{"formula": "(010)-oriented Hf₅ZrRu₆ surface", "sg": "No. 65", "case": "13.6 Å thick film", "xc": "DFT-HSE06", "vacuum work function [eV]": 4.30}
{"formula": "(010)-oriented TaFeGe surface", "sg": "No. 62", "case": "5.7 Å thick film", "xc": "DFT-r2SCAN", "calculated energy band gap [eV]": 0.00}
{"formula": "Y₂Co₂Ga", "sg": "No. 65", "xc": "DFT-PBEsol", "net spin moment [μ_B/atom]": 0.10}
{"formula": "Nb₂CoNi₃", "sg": "No. 194", "case": "Ru_Co defect, 1/6 substitution", "xc": "DFT-r2SCAN", "electronic density of states near the Fermi level (within about 0.4 eV) [states/eV per atom]": 1.203, "spin polarization ratio near the Fermi energy [%]": 1.41, "highest spin magnetic moment among all atomic sites [μB]": 1.641}
{"formula": "Zr₂Ge", "sg": "No. 189", "xc": "DFT (LDA)", "electronic density of states near the Fermi level (within about 0.2 eV) [states/eV per atom]": 0.706}
{"formula": "(112̄0)-oriented Ba₂ZnAl surface", "sg": "No. 160", "case": "8.9 Å thick film", "xc": "DFT-HSE06", "vacuum work function [eV]": 2.59}
{"formula": "Bi2SeO6", "sg": "Ccce", "xc": "DFT (LDA)", "remark": "doubtful: it includes the strain energy of another functional's geometry", "enthalpy of formation [eV per atom]": -1.07}
{"formula": "Dy2AuAl6Si4", "sg": "R-3m", "case": "(10-11) surface, 3.6 Å film", "xc": "DFT-PBEsol", "remark": "not the ground state", "electronic density of states near the Fermi level (within about 0.2 eV) [states/eV per atom]": 1.522, "spin polarization ratio near the Fermi energy [%]": -65.90, "highest spin magnetic moment among all atomic sites [μB]": 4.564}
{"formula": "(100)-oriented Mg₅Sb surface", "sg": "No. 65", "case": "4.4 Å thick film", "xc": "DFT (LDA)", "remark": "doubtful: it includes the strain energy of another functional's geometry", "specific surface energy [J m⁻²]": 0.82}
{"formula": "Ti₃Pt₄Si₄", "sg": "No. 12", "case": "As_Si defect (next to 6 Pt and 3 Ti), 1/12 substitution", "xc": "optPBE-vdW", "remark": "doubtful: it includes the strain energy of another functional's geometry", "energy of substitution [eV]": 1.33}
{"formula": "(110)-oriented La₃Zn₂Al surface", "sg": "No. 123", "case": "7.8 Å thick film", "xc": "HISS+SOC", "vacuum work function [eV]": 3.16}
{"formula": "Mg2HgZnTe4", "sg": "P3m1", "case": "neutral Zn vacancy, 32-atom cell", "xc": "WC", "remark": "doubtful: the moment doesn't fit the electron count, so bands are partly filled on this k-mesh", "calculated widest DOS gap near the Fermi level EF [eV]": 0.448, "calculated energy separation between the highest filled and lowest empty states [eV]": 0.000}
{"formula": "KTe", "sg": "No. 194", "case": "Sb_Te defect, 1/16 substitution", "xc": "DFT-PBEsol", "cell spin magnetic moment [μB]": 1, "highest spin magnetic moment among all atomic sites [μB]": 0.297}
{"formula": "La₂YLuO₆", "sg": "No. 146", "xc": "DFT-HSE06", "calculated widest DOS gap near the Fermi level EF [eV]": 5.476, "calculated energy separation between the highest filled and lowest empty states [eV]": 5.476}
{"formula": "Sc₄CuC₂Sb", "sg": "No. 187", "case": "In_Sb defect, 1/4 substitution", "xc": "r2SCAN+SOC", "electronic density of states near the Fermi level (within about 0.4 eV) [states/eV per atom]": 0.463}
{"formula": "(001)-oriented Y₄Ga₂N surface", "sg": "No. 139", "case": "22.3 Å thick film", "xc": "DFT (LDA)", "electronic density of states near the Fermi level (within about 0.2 eV) [states/eV per atom]": 0.482}
{"formula": "Ga₂PbBr₆", "sg": "No. 146", "xc": "DFT (LDA)", "Hill-averaged shear modulus GH [GPa]": 8.42, "polycrystalline Young's modulus (Hill) [GPa]": 22.34, "stiffness matrix element C11 [GPa]": 35.87, "stiffness matrix element C12 [GPa]": 14.86, "stiffness matrix element C13 [GPa]": 13.76, "stiffness matrix element C33 [GPa]": 35.71}
{"formula": "Mn2Fe3Pd3Ni2", "sg": "P4mm", "case": "(110) surface, 3.8 Å film", "xc": "DFT-r2SCAN", "remark": "not the ground state", "electronic density of states near the Fermi level (within about 0.2 eV) [states/eV per atom]": 0.579, "spin polarization ratio near the Fermi energy [%]": -58.81, "highest spin magnetic moment among all atomic sites [μB]": 4.468}
{"formula": "Pd₅Zn₂Si", "sg": "No. 55", "case": "In_Zn defect, 1/8 substitution", "xc": "DFT-PBEsol", "energy of substitution [eV]": 0.25}
{"formula": "(100)-oriented GdTe₂ surface", "sg": "No. 129", "case": "8.8 Å thick film", "xc": "HISS", "calculated energy band gap [eV]": 0.83}
{"formula": "(001)-oriented Ti₈Zn surface", "sg": "No. 139", "case": "7.8 Å thick film", "xc": "WC", "remark": "doubtful: it includes the strain energy of another functional's geometry", "specific surface energy [J m⁻²]": 2.00}
{"formula": "InGaAl₈N₄P₆", "sg": "No. 8", "xc": "DFT-HSE06", "remark": "doubtful: it includes the strain energy of another functional's geometry", "mixing energy relative to InAl₄N₂P₃ and GaAl₄N₂P₃ in the R3m structure [meV/atom]": -4.761}
{"formula": "(001)-oriented KAuI₄ surface", "sg": "No. 14", "case": "6.8 Å thick film", "xc": "DFT-r2SCAN", "ionization energy [eV]": 5.78}
{"formula": "YZnSn₂", "case": "(100)-oriented slab, ≈9 Å thick, Sn → In substitution at the outermost Sn sites", "xc": "HISS", "calculated energy band gap [eV]": 0.00}
{"formula": "WMo₂CrN₄", "sg": "No. 187", "case": "neutral Va_Mo defect, cell size N_atoms = 32", "xc": "DFT-r2SCAN", "mean outward relaxation of the nearest neighbours around the defect [Å]": -0.010, "largest displacement of a host atom [Å]": 0.108}
{"formula": "Ba₆Au₃Cu₉Zn₂As₁₀", "sg": "No. 5", "case": "closely spaced dopants", "xc": "DFT-r2SCAN", "electronic density of states near the Fermi level (within about 0.4 eV) [states/eV per atom]": 0.299}
{"formula": "AuSn2Sb", "sg": "R-3m", "case": "(11-20) surface, 8.4 Å film", "xc": "DFT-HSE06", "electronic density of states near the Fermi level (within about 0.2 eV) [states/eV per atom]": 0.374}
{"formula": "(101)-oriented Nb₂Co surface", "sg": "No. 140", "case": "5.7 Å thick film", "xc": "DFT-HSE06", "calculated energy band gap [eV]": 0.00}
{"formula": "CdZn₅S₃Se₃", "sg": "No. 8", "case": "neutral Va_Se defect (site 2 of 3), relative to the pure elements, supercell of 36 atoms", "xc": "DFT-PBEsol", "defect formation energy [eV]": 3.64}
{"formula": "Ba₄PbSn₃O₁₂", "sg": "No. 229", "xc": "r2SCANh", "calculated energy separation between the highest filled and lowest empty states [eV]": 1.466}
{"formula": "Ti₈Ta₂Rh", "sg": "No. 2", "case": "Mn_Ti defect (next to 1 Rh, 1 Ta and 9 Ti), 1/24 substitution", "xc": "DFT-PBEsol", "energy of substitution [eV]": -0.20}
{"formula": "(101)-oriented Cr₂Rh₃Zn surface", "sg": "No. 123", "case": "11.3 Å thick film", "xc": "optB86b-vdW", "remark": "doubtful", "vacuum work function [eV]": 4.56}